We ran r2SCAN meta-GGA on Ag substituting for Cd (site 2 of 2) in Cd2ZnSe3 (space group P3m1) (1 in 8) and found that its lattice parameter along the a axis is 4.184 Å, its c-axis length is 10.48 Å, its average nearest-neighbor distance at the 4-coordinate dopant site is 2.592 Å and its change in cell volume per atom is -0.946 %.
We ran AM05 on Nb2RuV3 (space group Cmmm) (remark: doubtful: it includes the strain energy of another functional's geometry) and found that its E_mix (ref. Nb5Ru and V5Ru, both Cmmm) is 55.82 meV/atom.